Computed values

a-Si3N4 with 4.3 NH2/nm² and 4.3 NH/nm², reaction [C6H4N3]* + Mo(CO)6 → [C6H4N3]Mo(CO)5* + CO at a full inhibitor layer of benzotriazole (bound by benzotriazole + NH2* → C6H4N3* + NH3; 3.4 per nm²), 1.16 nm² cell, gas at 10 Pa
functional: transition-state theory on rev-vdW-DF2//r2SCAN+rVV10
remark: not checked against measurements; its edge-sharing tetrahedra may be unusually reactive; one patch of a glass that a learned potential made; other bonds change too; the slab has a lower form; with estimated vibrations
log10(r_net / s⁻¹) per site at 150 °C, competing reactions neglected: -16.7
log10(r_net / s⁻¹) per site at 250 °C, competing reactions neglected: -13.5
log10(r_net / s⁻¹) per site at 350 °C, competing reactions neglected: -11.4

OH-terminated amorphous SiO2 (4.1 OH nm⁻²), reaction [C4H12NSi]* + Ru(PhEt)(Et-chd) → [C4H12NSi]Ru(PhEt)* + Et-chd (Ru(PhEt)(Et-chd) = (1-ethyl-1,4-cyclohexadiene)(ethylbenzene)ruthenium) at a full inhibitor layer of bis(dimethylamino)dimethylsilane (bound by SiMe2(NMe2)2 + H* → SiC4H12N* + C2H7N; 2.1 per nm²), 1.45 nm² cell, gas at 10 Pa
functional: transition-state theory on optB88-vdW//r2SCAN+rVV10
remark: not checked against measurements; a spectator ligand has slipped on or left its metal; from a constrained structure, not a true saddle; one patch of a glass that a learned potential made; the separated products may be too high; the slab has a lower form; the true top may be higher; with estimated vibrations
log10(r_net / s⁻¹) per site at 150 °C, competing reactions neglected: -31.4
log10(r_net / s⁻¹) per site at 250 °C, competing reactions neglected: -25.8
log10(r_net / s⁻¹) per site at 350 °C, competing reactions neglected: -22.0

OH-terminated amorphous HfO2 (6.7 OH nm⁻²), reaction MoCl5 → MoCl4* + Cl* at a full inhibitor layer of acetylacetone (enol) (bound by Hacac + OH* → C5H7O2* + H2O; 3.3 per nm²), less one molecule per cell,, 1.19 nm² cell, gas at 10 Pa
functional: transition-state theory on optB88-vdW//r2SCAN+rVV10
remark: not checked against measurements; from a constrained structure, not a true saddle; one patch of a glass that a learned potential made; other bonds change too; the product can fall back, so it assumes a further step that takes 1 s; the top may be a constrained point on the way into the layer; with estimated vibrations
log10(r_net / s⁻¹) per site at 250 °C, competing reactions neglected: 1.8
log10(r_net / s⁻¹) per site at 400 °C, competing reactions neglected: -1.4
log10(r_net / s⁻¹) per site at 550 °C, competing reactions neglected: -3.6

pristine W(110), reaction Mo(C6H6)2 → C12H11Mo* + H* (by C-H scission) at a full inhibitor layer of (dimethylamino)trimethylsilane (bound by SiMe3(NMe2) → SiC5H14N* + ½ H2; 2.0 per nm²), less one molecule per cell,, 1.48 nm² cell, gas at 10 Pa
functional: transition-state theory on rev-vdW-DF2//r2SCAN+rVV10
remark: not checked against measurements; a structure isn't fully relaxed; assumes that the H is carried off; with estimated vibrations
log10(r_net / s⁻¹) per site at 150 °C, competing reactions neglected: 4.2
log10(r_net / s⁻¹) per site at 250 °C, competing reactions neglected: 4.2
log10(r_net / s⁻¹) per site at 350 °C, competing reactions neglected: 4.1

OH-terminated amorphous Al2O3 (7.2 OH nm⁻²), reaction C4H12NOSi* + H* → C4H13NOSi at a full inhibitor layer of bis(dimethylamino)dimethylsilane (bound by SiMe2(NMe2)2 + H* → SiC4H12N* + C2H7N; 1.8 per nm²), 1.11 nm² cell
functional: transition-state theory on ωB97M-V//r2SCAN+rVV10
remark: r2SCAN+rVV10 missed its lab check on layers' densities and losses; one patch of a glass that a learned potential made; the slab has a lower form
log10(r_net / s⁻¹) per site at 150 °C, competing reactions neglected: -0.5
log10(r_net / s⁻¹) per site at 250 °C, competing reactions neglected: 3.3
log10(r_net / s⁻¹) per site at 350 °C, competing reactions neglected: 5.9
log10(r_net / s⁻¹) per site at 450 °C, competing reactions neglected: 7.7

bare TiN(100), reaction [C5H7O2]* + HfCl4 → Cl* + [C5H7O2]HfCl3* at a full inhibitor layer of acetylacetone (enol) (bound by Hacac → C5H7O2* + ½ H2; 3.4 per nm²), less one molecule per cell,, 1.78 nm² cell, gas at 10 Pa
functional: transition-state theory on rev-vdW-DF2//r2SCAN+rVV10
remark: not checked against measurements; from a constrained structure, not a true saddle; in the adsorbed product the ligand only bridges to the surface; the product can fall back, so it assumes a further step that takes 1 s; the top may be a constrained point on the way into the layer; with estimated vibrations
log10(r_net / s⁻¹) per site at 150 °C, competing reactions neglected: -1.0
log10(r_net / s⁻¹) per site at 250 °C, competing reactions neglected: -3.3
log10(r_net / s⁻¹) per site at 350 °C, competing reactions neglected: -4.9

pristine Mo(110), reaction MoCp2H2 → MoH(C5H5)2* + H* (MoCp2H2 = bis(cyclopentadienyl)dihydridomolybdenum) at a full inhibitor layer of butanethiol (bound by BuSH → C4H9S* + ½ H2; 5.9 per nm²), less one molecule per cell,, 1.54 nm² cell, gas at 10 Pa
functional: transition-state theory on optB88-vdW//r2SCAN+rVV10
remark: not checked against measurements; assumes that the H is carried off; from a constrained structure, not a true saddle; the inhibitors move aside, over an unknown barrier; the top may be a constrained point on the way into the layer; with estimated vibrations
log10(r_net / s⁻¹) per site at 150 °C, competing reactions neglected: -11.8
log10(r_net / s⁻¹) per site at 250 °C, competing reactions neglected: -9.7
log10(r_net / s⁻¹) per site at 350 °C, competing reactions neglected: -8.3

pristine Ru(0001), reaction Ta(NMe2)5 → Ta(NMe2)4* + NMe2* (Ta(NMe2)5 = pentakis(dimethylamido)tantalum) at a full inhibitor layer of (dimethylamino)trimethylsilane (bound by SiMe3(NMe2) → SiC5H14N* + ½ H2; 1.9 per nm²), less one molecule per cell,, 1.57 nm² cell, gas at 10 Pa
functional: transition-state theory on r2SCAN+rVV10
remark: not checked against measurements; an unconfirmed saddle; the product can fall back, so it assumes a further step that takes 1 s; with estimated vibrations
log10(r_net / s⁻¹) per site at 150 °C, competing reactions neglected: -3.9
log10(r_net / s⁻¹) per site at 250 °C, competing reactions neglected: -6.3
log10(r_net / s⁻¹) per site at 350 °C, competing reactions neglected: -8.3

pristine Cu(111), reaction HfCp2Me2 → Hf(C5H5)Me2* + C5H5* (HfCp2Me2 = bis(cyclopentadienyl)dimethylhafnium), 0.88 nm² cell, gas at 10 Pa
functional: transition-state theory on r2SCAN+rVV10
remark: this method missed its lab check on sticking probabilities; crowded by its periodic images; the product can fall back, so it assumes a further step that takes 1 s; with estimated vibrations
log10(r_net / s⁻¹) per site at 150 °C, competing reactions neglected: -5.1
log10(r_net / s⁻¹) per site at 250 °C, competing reactions neglected: -5.4
log10(r_net / s⁻¹) per site at 350 °C, competing reactions neglected: -6.7
log10(r_net / s⁻¹) per site at 450 °C, competing reactions neglected: -7.7

a-WO3 with 4.1 OH/nm² (W native oxide model), reaction [C4H9O3P]H* + Ru(EtCp)2 → [C4H9O3P]Ru(EtCp)* + EtCpH (Ru(EtCp)2 = bis(ethylcyclopentadienyl)ruthenium) at a full inhibitor layer of butylphosphonic acid (bound by BuPO3H2 + OH* → PC4H10O3* + H2O; 1.4 per nm²), 1.46 nm² cell, gas at 10 Pa
functional: transition-state theory on HSE06-D3(BJ)//r2SCAN+rVV10
remark: not checked against measurements; its electronic state is in doubt; may be too low, as electrons probably enter the slab's coarsely sampled conduction band; one patch of a glass that a learned potential made; with estimated vibrations
log10(r_net / s⁻¹) per site at 150 °C, competing reactions neglected: -24.7
log10(r_net / s⁻¹) per site at 250 °C, competing reactions neglected: -20.2
log10(r_net / s⁻¹) per site at 350 °C, competing reactions neglected: -17.1